Task: estimate the r²SCAN+rVV10 result for monoclinic Rb₃YTh₂Te₆ [C2/m].
Answer: mean Bader charge on rubidium atoms 0.76 e, mean Bader charge on yttrium atoms 1.78 e, mean Bader charge on thorium atoms 1.91 e and mean Bader charge on tellurium atoms -1.31 e

Q: What does DFT-r2SCAN give for tetragonal Ba₄ZnTiTa₂O₁₂ [I4₁/amd]?
A: The mean Bader charge on barium atoms is 1.59 e, the mean Bader charge on zinc atoms is 1.38 e, the mean Bader charge on titanium atoms is 2.35 e, the mean Bader charge on tantalum atoms is 2.94 e and the mean Bader charge on oxygen atoms is -1.33 e.

Q: What does r²SCAN+rVV10 give for triclinic C₂₄H₂₀Cl₂O₂ [P1̄]?
A: The mean Bader charge on carbon atoms is 0.07 e, the mean Bader charge on hydrogen atoms is 0.05 e, the mean Bader charge on oxygen atoms is -1.18 e and the mean Bader charge on chlorine atoms is -0.23 e.

Task: estimate the DFT-r2SCAN result for orthorhombic Nb₃Mo₂Rh [Cmmm].
Answer: mean Bader charge on niobium atoms 0.81 e, mean Bader charge on molybdenum atoms -0.56 e and mean Bader charge on rhodium atoms -1.29 e

Task: estimate the DFT-r2SCAN result for Y3Mg3RhZn2 [P-62m].
Answer: mean Bader charge on yttrium atoms 1.51 e, mean Bader charge on magnesium atoms 1.31 e, mean Bader charge on rhodium atoms -3.75 e and mean Bader charge on zinc atoms -2.35 e

Q: What does r²SCAN+rVV10 give for rhombohedral Na₄CdP₂ [R3̄m]?
A: The mean Bader charge on sodium atoms is 0.81 e, the mean Bader charge on cadmium atoms is 0.10 e and the mean Bader charge on phosphorus atoms is -1.66 e.

Q: What does DFT-r2SCAN give for tetragonal CaAmV₂O₈ [I4̄m2]?
A: The mean Bader charge on calcium atoms is 1.64 e, the mean Bader charge on americium atoms is 2.53 e, the mean Bader charge on vanadium atoms is 2.26 e and the mean Bader charge on oxygen atoms is -1.09 e.

Q: What does DFT-r2SCAN give for monoclinic Pd₆AgAs [C2/m]?
A: The mean Bader charge on palladium atoms is -0.07 e, the mean Bader charge on silver atoms is 0.14 e and the mean Bader charge on arsenic atoms is 0.28 e.

Q: What does DFT-r2SCAN give for orthorhombic Pd₆Ag₅Ga [Immm]?
A: The mean Bader charge on palladium atoms is -0.20 e, the mean Bader charge on silver atoms is 0.10 e and the mean Bader charge on gallium atoms is 0.69 e.

Q: What does DFT-r2SCAN give for orthorhombic Sc₂NiPt₂ [Immm]?
A: The mean Bader charge on scandium atoms is 1.67 e, the mean Bader charge on nickel atoms is -0.23 e and the mean Bader charge on platinum atoms is -1.55 e.

Task: estimate the DFT-r2SCAN result for tetragonal SrPd₃Ga₄ [P4/mmm].
Answer: mean Bader charge on strontium atoms 1.41 e, mean Bader charge on palladium atoms -0.95 e and mean Bader charge on gallium atoms 0.36 e

Q: What does DFT-r2SCAN give for Hf2ZrFe9 [R-3m]?
A: The mean Bader charge on hafnium atoms is 1.36 e, the mean Bader charge on zirconium atoms is 1.59 e and the mean Bader charge on iron atoms is -0.48 e.

Q: What does DFT-r2SCAN give for TmPdAl [Pnma]?
A: The mean Bader charge on thulium atoms is 1.55 e, the mean Bader charge on palladium atoms is -2.58 e and the mean Bader charge on aluminum atoms is 1.02 e.

Task: estimate the DFT-r2SCAN result for Fe4Rh3Ir [Pmmm].
Answer: mean Bader charge on iron atoms 0.71 e, mean Bader charge on rhodium atoms -0.63 e and mean Bader charge on iridium atoms -0.97 e

Task: estimate the r²SCAN+rVV10 result for rhombohedral Y₇BBr₁₂ [R3̄].
Answer: mean Bader charge on yttrium atoms 1.73 e, mean Bader charge on boron atoms -2.81 e and mean Bader charge on bromine atoms -0.78 e

Task: estimate the DFT-r2SCAN result for orthorhombic TaVMo₃ [Cmcm].
Answer: mean Bader charge on tantalum atoms 0.44 e, mean Bader charge on vanadium atoms 0.69 e and mean Bader charge on molybdenum atoms -0.38 e

Task: estimate the DFT-r2SCAN result for orthorhombic V₂CrGe₆ [C222].
Answer: mean Bader charge on vanadium atoms 0.94 e, mean Bader charge on chromium atoms 0.69 e and mean Bader charge on germanium atoms -0.43 e

Task: estimate the r²SCAN+rVV10 result for cubic CaIr₄Bi₁₂ [Im3̄].
Answer: mean Bader charge on calcium atoms 1.39 e, mean Bader charge on iridium atoms -0.84 e and mean Bader charge on bismuth atoms 0.16 e

Task: estimate the DFT-r2SCAN result for Hf4Pd15Al [P4/mmm].
Answer: mean Bader charge on hafnium atoms 1.84 e, mean Bader charge on palladium atoms -0.60 e and mean Bader charge on aluminum atoms 1.59 e

Q: What does DFT-r2SCAN give for orthorhombic Sc₂Co₂Sn [Immm]?
A: The mean Bader charge on scandium atoms is 1.50 e, the mean Bader charge on cobalt atoms is -1.09 e and the mean Bader charge on tin atoms is -0.83 e.

Q: What does DFT-r2SCAN give for cubic Mg₃Ni₂₀P₆ [Fm3̄m]?
A: The mean Bader charge on magnesium atoms is 1.63 e, the mean Bader charge on nickel atoms is -0.11 e and the mean Bader charge on phosphorus atoms is -0.46 e.

Q: What does DFT-r2SCAN give for La2AuZn4Ge3 [P-4m2]?
A: The mean Bader charge on lanthanum atoms is 1.54 e, the mean Bader charge on gold atoms is -1.08 e, the mean Bader charge on zinc atoms is 0.10 e and the mean Bader charge on germanium atoms is -0.80 e.

Task: estimate the DFT-r2SCAN result for η-manganese(II) nitride [I4/mmm].
Answer: mean Bader charge on manganese atoms 1.07 e and mean Bader charge on nitrogen atoms -1.61 e

Q: What does r²SCAN+rVV10 give for CaLa4Bi5 [Immm]?
A: The mean Bader charge on calcium atoms is 1.41 e, the mean Bader charge on lanthanum atoms is 1.54 e and the mean Bader charge on bismuth atoms is -1.52 e.

Q: What does r²SCAN+rVV10 give for AgTeCl [C2/m]?
A: The mean Bader charge on silver atoms is 0.42 e, the mean Bader charge on tellurium atoms is 0.18 e and the mean Bader charge on chlorine atoms is -0.59 e.

Q: What does DFT-r2SCAN give for tetragonal Mg₂Ir₅AlP₂ [P4/mbm]?
A: The mean Bader charge on magnesium atoms is 1.69 e, the mean Bader charge on iridium atoms is -1.05 e, the mean Bader charge on aluminum atoms is 2.04 e and the mean Bader charge on phosphorus atoms is -0.07 e.

Q: What does r²SCAN+U+rVV10 give for trigonal TlMnFeCl₆ [P312]?
A: The mean Bader charge on thallium atoms is 0.80 e, the mean Bader charge on manganese atoms is 1.46 e, the mean Bader charge on iron atoms is 1.69 e and the mean Bader charge on chlorine atoms is -0.66 e.

Task: estimate the DFT-r2SCAN result for cubic ScMgPtCu [F4̄3m].
Answer: mean Bader charge on scandium atoms 1.62 e, mean Bader charge on magnesium atoms 1.58 e, mean Bader charge on platinum atoms -2.34 e and mean Bader charge on copper atoms -0.86 e

Task: estimate the r²SCAN+rVV10 result for triclinic GeB₂O₅ [P1].
Answer: mean Bader charge on germanium atoms 2.53 e, mean Bader charge on boron atoms 2.43 e and mean Bader charge on oxygen atoms -1.48 e

Task: estimate the r²SCAN+U result for tetragonal BaCu₄VO(PO₄)₄ [P42₁2].
Answer: mean Bader charge on barium atoms 1.74 e, mean Bader charge on copper atoms 1.29 e, mean Bader charge on vanadium atoms 2.21 e, mean Bader charge on phosphorus atoms 3.88 e and mean Bader charge on oxygen atoms -1.45 e

Task: estimate the DFT-r2SCAN result for tetragonal Co₂B (dicobalt boride) [I4/mcm].
Answer: mean Bader charge on cobalt atoms 0.18 e and mean Bader charge on boron atoms -0.35 e

Q: What does r²SCAN+U give for Ba2MnB6O12 [R-3]?
A: The mean Bader charge on barium atoms is 1.68 e, the mean Bader charge on manganese atoms is 1.60 e, the mean Bader charge on boron atoms is 2.41 e and the mean Bader charge on oxygen atoms is -1.62 e.